Simulation summary

| compound | space group | functional | result |
|---|---|---|---|
| Bi3Ag4Ca4Sb | Pm, no. 6 | SevenNet-l3i5 (machine-learned potential) | cell volume per atom 26.8 Å^3/atom |
| LaScAl4 | F-43m | r²SCAN | formation energy from the elements -0.47 eV/atom |